Calculated properties

With PBEsol, we obtain for the (110) surface of ScHfCu2 (P4/mmm) (11.3 Å film) a N(E) within ~0.2 eV of E$_{F}$ of 1.107 states/eV per atom. Calculations on a (110) surface slab of HgS (approximately 12 Å thick, with Te on the outermost S sites) with LDA yield a WF of 4.86 eV. With LDA, we obtain for a (10-10)-oriented MnZnSe$_{2}$ surface (P-3m1, No. 164) (9.8 Å thick film) a WF of 5.04 eV. With revPBE+D3, we obtain for CsSbF$_{6}$ (R-3, No. 148) a calculated bandgap of 4.39 eV.